Calculations on C30H36Br2N2O4 [P-1] with r2SCAN+rVV10 yield a mean atoms-in-molecules (AIM) charge on C of 0.23 e, a mean atoms-in-molecules (AIM) charge on H of 0.01 e, a mean atoms-in-molecules (AIM) charge on O of -1.20 e, a mean atoms-in-molecules (AIM) charge on N of -1.27 e and a mean atoms-in-molecules (AIM) charge on Br of 0.00 e.